## cubic chromium monosilicide (CrSi) in P2_13
PBEsol+DMFT results
largest lasting moment of a d shell in the paramagnet: 0.583 μB
largest instantaneous moment of a d shell: 2.018 μB
mass enhancement of the quasiparticles: 1.573

## TiTa4 in R-3m
PBEsol+DMFT results
largest lasting moment of a d shell in the paramagnet: 0.225 μB
largest instantaneous moment of a d shell: 1.618 μB
mass enhancement of the quasiparticles: 1.058

## RbKNaTiOF5 in Imm2
PBEsol+DMFT results
largest lasting moment of a d shell in the paramagnet: 0.000 μB
largest instantaneous moment of a d shell: 1.107 μB

## monoclinic VSeCl in C2/m
PBEsol+DMFT results
largest lasting moment of a d shell in the paramagnet: 1.064 μB
largest instantaneous moment of a d shell: 2.063 μB
mass enhancement of the quasiparticles: 2.478

## TiHfS3Se in P3m1
PBEsol+DMFT results
largest lasting moment of a d shell in the paramagnet: 0.025 μB
largest instantaneous moment of a d shell: 1.443 μB

## monoclinic Pd4Ge in P2/m
PBEsol+DMFT results
largest lasting moment of a d shell in the paramagnet: 0.019 μB
largest instantaneous moment of a d shell: 0.701 μB
mass enhancement of the quasiparticles: 1.040

## tetragonal Zn2RuLa3 in P4/mmm
PBEsol+DMFT results
largest lasting moment of a d shell in the paramagnet: 0.189 μB
largest instantaneous moment of a d shell: 1.505 μB
mass enhancement of the quasiparticles: 1.061

## monoclinic Pt2TiS3Se3 in Cm
PBEsol+DMFT results
largest lasting moment of a d shell in the paramagnet: 0.000 μB
largest instantaneous moment of a d shell: 1.471 μB

## hexagonal Al3RhZr3Ge2 in P-62m
PBEsol+DMFT results
largest lasting moment of a d shell in the paramagnet: 0.054 μB
largest instantaneous moment of a d shell: 1.141 μB
mass enhancement of the quasiparticles: 1.008

## tetragonal Ru2LuB2 in I4/mmm
PBEsol+DMFT results
largest lasting moment of a d shell in the paramagnet: 0.084 μB
largest instantaneous moment of a d shell: 1.485 μB
mass enhancement of the quasiparticles: 1.096

## cubic AlCuCoIr in F-43m
PBEsol+DMFT results
largest lasting moment of a d shell in the paramagnet: 0.697 μB
largest instantaneous moment of a d shell: 1.521 μB
mass enhancement of the quasiparticles: 1.739

## orthorhombic Ti2ZrWN4 in Pmm2
PBEsol+DMFT results
largest lasting moment of a d shell in the paramagnet: 0.234 μB
largest instantaneous moment of a d shell: 1.474 μB
mass enhancement of the quasiparticles: 1.206

## cubic RuMnTi2 in Fm-3m
PBEsol+DMFT results
largest lasting moment of a d shell in the paramagnet: 0.616 μB
largest instantaneous moment of a d shell: 2.043 μB
mass enhancement of the quasiparticles: 1.461

## CuC4N2H4Cl2 in C2/m, at 3 GPa
PBEsol+DMFT results
largest lasting moment of a d shell in the paramagnet: 0.724 μB
largest instantaneous moment of a d shell: 0.869 μB

## trigonal ZnPdSb2 in P-3m1
PBEsol+DMFT results
largest lasting moment of a d shell in the paramagnet: 0.023 μB
largest instantaneous moment of a d shell: 0.718 μB
mass enhancement of the quasiparticles: 1.007

## orthorhombic PdCoSrBaN in Imma
PBEsol+DMFT results
largest lasting moment of a d shell in the paramagnet: 1.622 μB
largest instantaneous moment of a d shell: 1.987 μB